DFT results

At the PBEsol ΔSCF on r²SCAN geometries level, F on O's site next to Ta on Hf's site in HfZrO4 [Pc] (polar orthorhombic phase, Hf and Zr in alternate (001) planes, charge -2, on the O site with 2 Hf at 2.13 to 2.25 Å and 2 Zr at 2.13 to 2.26 Å, atom: F with 2 Zr at 2.15 to 2.35 Å, 1 Hf at 2.18 Å and 6 O at 2.46 to 2.78 Å, part of the defect) (remark: such values missed their lab check, which had only other elements) shows a F 1s XPS chemical shift vs. F on the O site (q = +1) of -0.65 eV.

At the PBEsol ΔSCF on r²SCAN+rVV10 geometries level, an F atom (bonded to C, and to Al of the surface) of intact adsorbed CH3F on bare α-Al2O3(0001) (coverage 0.73 per nm²) (remark: not checked against measurements; less sure, as electrons probably drifted into a level that the hole pulls down) shows a F 1s BE shift (reference: F attached to C in CH3F vapor) of 1.04 eV.

According to PBEsol ΔSCF on r²SCAN+rVV10 geometries, an F atom (bonded to C, and to Hf of the surface) of intact adsorbed CH2F2 on (-111)-oriented monoclinic HfO2 after surface hydroxylation (2.3 × 10¹⁴ terminal and 2.3 × 10¹⁴ bridging OH groups/cm²) (adsorption density 0.76 nm⁻²) (remark: not checked against measurements) has a F 1s BE shift (reference: F attached to C in CH2F2 vapor) of -0.82 eV.

According to HSE06 ΔSCF on r²SCAN+rVV10 geometries, an F atom (bonded to Si of the surface; one of 3 alike) of reacted NF3 (split into N (on N) and 3 × F (on Si)) on pristine (0001) facet of β-phase Si3N4 (adsorption density 0.67 nm⁻²) (remark: not checked against measurements; the surface is metastable, as it has a lower form; other products may be lower) has a F 1s BE shift (reference: F attached to N in NF3 vapor) of -3.42 eV.

At the HSE06 ΔSCF on r²SCAN geometries level, Sb on Ge's site next to interstitial F in diamond-cubic Ge [Fd-3m] (at the measured lattice, charge 0, atom: F with 1 Sb at 2.31 Å and 9 Ge at 2.49 to 2.92 Å, part of the defect) (remark: such values missed their lab check, which had only other elements; one k-point can split like atoms by about 0.3 eV) shows a F 1s core-level shift with respect to the fluorine interstitial in the -1 charge state of 0.53 eV.

According to r²SCAN ΔSCF, a defect pair of F replacing O and Ti replacing Zr in monoclinic ZrO2 [P21/c, no. 14] (charge +1, on the O site with 3 Zr at 2.05 to 2.16 Å, atom: F with 1 Ti at 2.14 Å, 2 Zr at 2.21 to 2.30 Å and 5 O at 2.48 to 2.75 Å, part of the defect) (remark: such values missed their lab check, which had only other elements) has a F 1s XPS chemical shift vs. F on the O site (q = +1) of -0.48 eV, an initial-state F 1s binding-energy shift with respect to the F_O defect with charge +1 of -0.36 eV and a final-state contribution to the F 1s core-level shift relative to F on the O site in charge state +1 of -0.12 eV.

At the HSE06 ΔSCF on r²SCAN+rVV10 geometries level, an F atom (bonded to In of the surface; F-surface In 2.09 Å) of reacted ClF3 (split into ClF2O (with O from the slab, on In) and F (on In)) on amorphous InGaZnO4 with 6.9 OH groups/nm² (adsorption density 0.86 nm⁻²) (remark: not checked against measurements; one small patch, and a learned potential made the glass; the surface is metastable, as it has a lower form; other products may be lower) shows a F 1s CLS relative to gas-phase ClF3 (F bonded to Cl, averaged over 3 atoms) of -5.40 eV.

At the RPBE ΔSCF on r²SCAN+rVV10 geometries level, an F atom (bonded to W; F-W 1.84 Å; one of 2 alike) of intact adsorbed WF6 on Al(111) (clean surface) (adsorption density 0.91 nm⁻²) (remark: not checked against measurements; partly dissociated, with a bond stretched by over 18%; at best metastable, as a reacted form is lower) shows a ΔBE(F 1s) vs. F bonded to W in WF6(g) (adsorbate-free surface work function Φ added) of -4.62 eV.

At the r²SCAN ΔSCF on r²SCAN+rVV10 geometries level, an F atom (bonded to Mo; one of 3 alike) of intact adsorbed MoF6 on La2O3(0001) (hexagonal phase, clean surface) (adsorption density 0.83 nm⁻²) (remark: not checked against measurements; partly dissociated, with a bond stretched by over 18%; at best metastable, as a reacted form is lower; a bond of the surface opens; a little less sure, as it converged slowly) shows a F 1s BE shift (reference: F attached to Mo in MoF6 vapor) of -3.75 eV and a F 1s BE shift due to final-state effects, referenced to F bound to Mo in MoF6 vapor of -1.29 eV.

According to r²SCAN ΔSCF on r²SCAN+rVV10 geometries, an F atom (in C5H3F6O2; bonded to C; one of 6 alike) of reacted hexafluoroacetylacetone (enol) (turned into C5H3F6O2 (with H from the slab, on Si)) on Si0.5Ge0.5(100)-(2×1), with one H on each dimer atom (coverage 0.82 per nm²) (remark: not checked against measurements; one random arrangement of the alloy; other products may be lower) has a ΔE_B(F 1s) vs. F bonded to C in gas-phase Hhfac, mean of 6 alike atoms of -1.70 eV, an initial-state part of the F 1s shift (relative to F bonded to C in gaseous Hhfac, a mean over 6 such atoms) of -0.82 eV and a final-state (screening) part of the F 1s shift (relative to F bonded to C in gaseous Hhfac, a mean over 6 such atoms) of -0.88 eV.

At the r²SCAN ΔSCF level, a defect pair of Y replacing Ca and interstitial F in fluorite CaF2 (charge 0, atom: F with 1 Y at 2.37 Å, 8 F at 2.41 to 2.57 Å and 5 Ca at 2.64 to 2.82 Å, part of the defect) (remark: such values missed their lab check, which had only other elements) shows a F 1s binding energy shift with respect to the pristine bulk of -1.38 eV, an initial-state contribution to the F 1s core-level shift relative to the perfect crystal of -1.18 eV and a final-state contribution to the F 1s core-level shift relative to the perfect crystal of -0.20 eV.

According to r²SCAN ΔSCF, a defect pair of F replacing O and N replacing O in cubic Y2O3 [Ia-3, no. 206] (charge 0, atom: F with 4 Y at 2.31 to 2.52 Å, 4 O at 2.88 to 2.99 Å and 1 N at 2.99 Å, part of the defect) (remark: such values missed their lab check, which had only other elements) has a F 1s XPS chemical shift vs. F on the O site (q = +1) of -0.45 eV, an initial-state F 1s binding-energy shift with respect to the F_O defect with charge +1 of -0.41 eV and a final-state contribution to the F 1s core-level shift relative to F on the O site in charge state +1 of -0.04 eV.

According to r²SCAN ΔSCF on r²SCAN+rVV10 geometries, an F atom (bonded to 2 W of the surface) of reacted ClF3 (split into Cl (on W) and 3 × F (on W)) on W(110) (clean surface) (adsorption density 0.88 nm⁻²) (remark: not checked against measurements; other products may be lower) has a ΔE_B(F 1s) + Φ(adsorbate-free surface), relative to the average over 3 F bonded to Cl in gaseous ClF3 of -3.78 eV, an initial-state part of the F 1s shift (relative to F bonded to Cl in gaseous ClF3, a mean over 3 such atoms, after adding the adsorbate-free surface's work function) of -0.64 eV and a final-state (screening) part of the F 1s shift (relative to F bonded to Cl in gaseous ClF3, a mean over 3 such atoms, after adding the adsorbate-free surface's work function) of -3.14 eV.

At the HSE06 ΔSCF on r²SCAN+rVV10 geometries level, an F atom (bonded to C; F-C 1.40 Å; one of 2 alike) of intact adsorbed hexafluorobutadiene on clean (110) surface of GaAs (adsorption density 0.74 nm⁻²) (remark: not checked against measurements) shows a shift in F 1s binding energy relative to F–C in gaseous C4F6 at 1.31 Å bond length of -4.03 eV.

At the r²SCAN ΔSCF on r²SCAN+rVV10 geometries level, an F atom (bonded to Ta; F-Ta 1.86 Å; one of 2 alike) of intact adsorbed TaF5 on bare NiSi(010), in the setting Pnma, whose b is the shortest axis (coverage 0.89 per nm²) (remark: not checked against measurements; the thin slab distorts; the surface is metastable, as it has a lower form; partly dissociated, with a bond stretched by over 18%; at best metastable, as a reacted form is lower) shows a ΔE_B(F 1s) + Φ(adsorbate-free surface), relative to the average over 5 F bonded to Ta in gaseous TaF5 of -3.48 eV, an initial-state part of the F 1s shift (relative to F bonded to Ta in gaseous TaF5, a mean over 5 such atoms, after adding the adsorbate-free surface's work function) of -0.94 eV and a final-state (screening) part of the F 1s shift (relative to F bonded to Ta in gaseous TaF5, a mean over 5 such atoms, after adding the adsorbate-free surface's work function) of -2.54 eV.

According to PBEsol ΔSCF on r²SCAN geometries, a defect pair of F replacing O and an O vacancy in cubic Sc2O3 (charge -3, atom: F with 4 Sc at 2.15 to 2.53 Å and 5 O at 2.69 to 2.78 Å, part of the defect) (remark: such values missed their lab check, which had only other elements) has a F 1s XPS chemical shift vs. F on the O site (q = +1) of -1.44 eV.

According to PBEsol ΔSCF on r²SCAN+rVV10 geometries, an F atom (in C2HF3O2; bonded to C; one of 3 alike) of reacted CF3COOH (turned into C3H4F3O2 (with CH3 from the slab, on Si)) on amorphous SiO2 terminated with 2.1 OSiMe3 and 2.1 OH per nm² (adsorption density 0.69 nm⁻²) (remark: not checked against measurements; one small patch, and a learned potential made the glass; the surface is metastable, as it has a lower form; other products may be lower) has a F 1s BE shift (reference: F attached to C in CF3COOH vapor) of -1.63 eV.